First-principles data

Cs₂SeCl₆ in Fm3̄m, no. 225, (110)-oriented surface, 7.3 Å thick film
functional: GGA-PBEsol
ionization potential: 6.8 eV

Ag₂ZrCl₆ in R3̄, no. 148, (0001)-oriented surface, 11.7 Å thick film
functional: HSE12s
ionization potential: 8.3 eV

BaAs₃ in P2₁/c, no. 14, (100)-oriented surface, 12.9 Å thick film
functional: r2SCAN+D3(BJ)-ATM
ionization potential: 3.8 eV

CdHg2S3 in I-4m2, (100) surface, 4.1 Å film
functional: optB88-vdW
ionization potential: 5.7 eV

RbMgCrF₆ in P312, no. 149, (112̄0)-oriented surface, 5.2 Å thick film
functional: r2SCAN+rVV10
ionization potential: 6.6 eV

RbScHgBr₆ in P312, no. 149, (112̄0)-oriented surface, 14.1 Å thick film
functional: HSEsol
ionization potential: 7.7 eV

CdGa₂HfO₆ in P3̄m1, no. 164, (101̄0)-oriented surface, 11.9 Å thick film
functional: HSE06 hybrid DFT
ionization potential: 6.5 eV

MgCdTe₂ in Pmc2₁, no. 26, (110)-oriented surface, 11.9 Å thick film
functional: r2SCAN meta-GGA
ionization potential: 5.8 eV